Computed values

Within DFT (PBEsol), rhombohedral Cu3VSeS3 (No. 160) (+1.5% (0001) biaxial strain) is found to have an E_strain of 1.789 meV per atom and a mean in-plane stress σ∥ (positive = tensile) of 1.108 GPa.
PtSn4-type IrSn4 (+1.5% (001) biaxial strain) was studied in DFT (r2SCAN) (remark: doubtful), where its E_strain equals 5.065 meV per atom.
monoclinic FeZnSi2O6 (No. 15) was studied in DFT (r2SCAN), where its magnetization M equals 0.40 Bohr magnetons per atom.
Within DFT (r2SCAN), rhombohedral MnCo3Ni (No. 160) is found to have a magnetization M of 1.97 Bohr magnetons per atom.